DFT results

DFT-r2SCAN run on Rh (#225), pair of substitutional titanium atoms on the Rh sublattice, 108 atoms in the defect-free supercell finished: Ti-Ti distance (in the most stable configuration found) = 3.78 Å